When the 119Sn Mössbauer spectrum of ScZr2Sn2 (P4/mbm) is calculated with DFT (r2SCAN), the isomer shift (IS) at the Sn site relative to CaSnO3 or SnO2 is 1.73 mm/s, the QS(Sn) is -0.74 mm/s, the zz component of the Sn electric-field-gradient tensor in its principal axis system is 8.86 ×10²¹ V/m² and the asymmetry parameter of the electric field gradient at Sn is 0.15.